Computed values

| Compound | Space group | Case | Theory | Result |
|---|---|---|---|---|
| AgScV2O6 | P4/mmm | - | PET-OMat-S (machine-learned potential) | lowest Γ-point phonon frequency excluding acoustic modes (imaginary reported as negative) -234.0 cm⁻¹ |
| tetragonal ordered Cd0.5Hg0.5I2 | P-4m2 | biaxially strained by -2.25% in the (001) plane | PBE+D3 | lowest Γ-point phonon frequency excluding acoustic modes (imaginary reported as negative) 17.54 cm⁻¹ |
| trigonal ordered In0.5Ga0.5N | P3m1 | -4.5% uniaxial deformation along [1-100] | r²SCAN | lowest Γ-point phonon frequency excluding acoustic modes (imaginary reported as negative) 103.3 cm⁻¹ |
| tetragonal BaSc2ZrO6 | P4/mmm | - | SevenNet-0+D3(BJ) (machine-learned potential) | lowest Γ-point phonon frequency excluding acoustic modes (imaginary reported as negative) -299.5 cm⁻¹ |
| PdMg3 | Pm-3m | - | PET-OMat-S (machine-learned potential) | lowest Γ-point phonon frequency excluding acoustic modes (imaginary reported as negative) 107.1 cm⁻¹ |
| cubic silver oxide | Pn-3m | - | r²SCAN | lowest Γ-point phonon frequency excluding acoustic modes (imaginary reported as negative) 45.36 cm⁻¹ |
| trigonal calcium nitride hydride | P-3m1 | - | PW91 | lowest Γ-point phonon frequency excluding acoustic modes (imaginary reported as negative) 179.3 cm⁻¹ |
| molybdenum disulfide | - | two-dimensional crystal, uniaxially strained in-plane by +1.5%, normal to a shortest lattice vector | REBO (force field) | lowest Γ-point phonon frequency excluding acoustic modes (imaginary reported as negative) 281.8 cm⁻¹ |
| rhombohedral indium monosulfide | R3m | using the InSe cell parameters | PET-OMat-S+D3(BJ) (machine-learned potential) | lowest Γ-point phonon frequency excluding acoustic modes (imaginary reported as negative) 44.24 cm⁻¹ |
| rhombohedral ordered Sc0.5In0.5N | R-3m | - | r²SCAN | lowest Γ-point phonon frequency excluding acoustic modes (imaginary reported as negative) 137.5 cm⁻¹ |
| tetragonal Hf2MoSi6 | I4/mmm | - | MACE-MPA-0 (machine-learned potential) | lowest Γ-point phonon frequency excluding acoustic modes (imaginary reported as negative) 76.30 cm⁻¹ |
| orthorhombic W2MoSi6 | C222 | biaxially strained by +1.2% in the (100) plane | r²SCAN | lowest Γ-point phonon frequency excluding acoustic modes (imaginary reported as negative) 155.3 cm⁻¹ |
| AlTaO4 | Cmmm | - | PBE | lowest Γ-point phonon frequency excluding acoustic modes (imaginary reported as negative) 94.23 cm⁻¹; average electronic part of the relative permittivity 4.657; directionally averaged long-wavelength refractive index 2.158 |
| monoclinic In7P6As | Cm | - | PBEsol | lowest Γ-point phonon frequency excluding acoustic modes (imaginary reported as negative) 47.70 cm⁻¹ |
| TiSiO4 | Pmc21 | - | MACE-MPA-0 (machine-learned potential) | lowest Γ-point phonon frequency excluding acoustic modes (imaginary reported as negative) 61.08 cm⁻¹ |
| MgPt2 | Fd-3m | - | PET-OMAD-S (machine-learned potential) | lowest Γ-point phonon frequency excluding acoustic modes (imaginary reported as negative) -30.52 cm⁻¹ |
| cubic lead titanate | - | - | CHGNet 0.3.0 (machine-learned potential) | lowest Γ-point phonon frequency excluding acoustic modes (imaginary reported as negative) -225.8 cm⁻¹ |
| omega-phase titanium | - | +3% biaxial strain parallel to (10-10), zero out-of-plane strain | PBE | lowest Γ-point phonon frequency excluding acoustic modes (imaginary reported as negative) 111.1 cm⁻¹ |
| open-framework silicon (Si24) | Cmcm | -2.25% biaxial strain parallel to (001), zero out-of-plane strain | spline MEAM (force field) | lowest Γ-point phonon frequency excluding acoustic modes (imaginary reported as negative) 55.00 cm⁻¹ |
| tetragonal RuPt | P4/mmm | biaxially strained by +0.8% in the (001) plane | WC | lowest Γ-point phonon frequency excluding acoustic modes (imaginary reported as negative) 158.0 cm⁻¹ |
| carbon | - | two-dimensional crystal, uniaxially strained in-plane by +1%, normal to a shortest lattice vector | PBE | lowest Γ-point phonon frequency excluding acoustic modes (imaginary reported as negative) 870.9 cm⁻¹ |
| trigonal GaAlBN3 | P3m1 | - | PBEsol | lowest Γ-point phonon frequency excluding acoustic modes (imaginary reported as negative) 138.6 cm⁻¹ |
| β-cobalt aluminide | - | biaxially strained by +0.5% in the (110) plane | PET-MAD-S 1.6 (machine-learned potential) | lowest Γ-point phonon frequency excluding acoustic modes (imaginary reported as negative) 344.4 cm⁻¹ |
| 1T-PtSe2 | P-3m1 | - | vdW-DF-C09 | lowest Γ-point phonon frequency excluding acoustic modes (imaginary reported as negative) 166.2 cm⁻¹ |